Calculations on lead zirconate titanate 50/50 in Cm with PBEsol yield a shortest distance from Pb to another atom of 2.379 Å. With PBE, we obtain for Pb2SSe in C2/m a shortest distance from Pb to another atom of 2.998 Å. With r2SCAN, we obtain for Pb2ZrSnO6 in Cm a shortest distance from Pb to another atom of 2.409 Å. With PBE, we obtain for Pb2HfTiO6 in R3m (remark: doubtful) a shortest distance from Pb to another atom of 2.463 Å. Calculations on Pb2SnTiO6 in Pm with PBE yield a shortest distance from Pb to another atom of 2.486 Å.